DFT results

| Compound | Space group | Case | Method | (010) surface energy (lowest-energy termination) [J/m^2] | Work function Φ of the (010) surface (lowest-energy termination) [eV] |
|---|---|---|---|---|---|
| ScGeSi | Cmcm | face: (0 1 0) | r²SCAN+rVV10 | 1.14 | 4.44 |